Computed values

In3BN2P2 [P-4m2] by r²SCAN → unit cell dimension a 3.553 angstrom, lattice parameter c 10.63 angstrom, density ρ 5.510 g/cm³, average nearest-neighbor distance 2.133 angstrom, shortest B–neighbor distance in the first coordination shell 2.069 angstrom, first-shell B bond distance (max.) 2.069 angstrom
marcasite iron ditelluride [Pnnm], at 1.5 GPa by r²SCAN → unit cell dimension a 5.216 angstrom, cell parameter along the b axis 6.212 angstrom, lattice parameter c 3.857 angstrom, density ρ 8.264 g/cm³, average nearest-neighbor distance 2.538 angstrom, shortest Te–neighbor distance in the first coordination shell 2.538 angstrom [expt.: FeTe2 (Pnnm) at ambient pressure: density 8.094 g/cm³ (300 K); FeTe2 (ε, oP6, Pnnm): a = 5.26 Å (on the paper's own axes)]